{"formula": "TaMoS₂Se₂", "case": "two-dimensional crystal, uniaxial strain ε_xx = +1%, x ∥ shortest lattice vector", "xc": "HSE06", "remark": "doubtful", "WF [eV]": 6.04}
{"formula": "GeSeTe", "case": "sheet, +0.5% biaxial strain in its plane", "xc": "vdW-DF-cx", "remark": "doubtful", "WF [eV]": 5.36}
{"formula": "NbS₂", "case": "two-dimensional crystal", "xc": "PBEsol", "WF [eV]": 5.33}
{"formula": "Nb2S3Te", "case": "sheet", "xc": "r2SCAN", "remark": "doubtful", "WF [eV]": 5.94}